Q: What does LAK give for Ga4C (#166) (remark: doubtful: it includes the strain energy of another functional's geometry)?
A: The formation energy from the elements is 0.2 eV per atom.